Simulation summary

rev-vdW-DF2 run on dimerized Si(100) slab (2×1 reconstruction, one terminal Cl per dimer atom), band of the Si-Cl stretch of Cl bonded to Si (mixed with the motion of the slab's own bonds; the higher in wavenumber of 2 such; one mode per cell), lateral cell size 1.2 nm² (remark: not checked against measurements) finished: infrared intensity (per cell, field normal to the surface) = 93 km/mol